Computed values

InMoO3 (space group R3c) by r2SCAN -> enthalpy of formation -1.7 eV/atom
Cu2O(SeO4) (space group C2/m) by r2SCAN+U -> net magnetic moment μ 0.0 μ_B/atom
Tl6Si2O7 (space group P-3) by DD-r2SCANH with spin-orbit coupling -> theoretical band gap 2.8 eV
Sn2RuSe6 (space group Pm) by r2SCAN+rVV10 -> V/N 23 Å3/atom